Simulation summary

## ReTe2, neutral Te vacancy (site 2 of 4) in a sheet, 36-atom cell
DFT-PBEsol results
remark: doubtful
ionization energy: 4.45 eV

## Ga4AlN2P3 (R3m), (11-20) surface, 5.4 Å film
optB88-vdW results
ionization energy: 5.51 eV